| compound | space group | method | valence-band separation Ev1 − Ev2 within the VBM spin channel [eV] |
|---|---|---|---|
| Rb2FeBr4 | P-1 | r2SCAN+U+rVV10 | 0.00 |